| Compound | Space group | System | Functional | Remark | ΔE_sub [eV] |
|---|---|---|---|---|---|
| Y2MnIr4Si3 (yttrium manganese iridium silicide) | P-4m2, tetragonal | point defect Zr_Y, substituted fraction x = 1/8 | PBEsol | not the ground state | 0.6 |
| WCo3Ni4 | I4/mmm | Fe substituting for Co (next to 4 Co and 8 Ni), 1 in 12 | r2SCAN | - | -0.3 |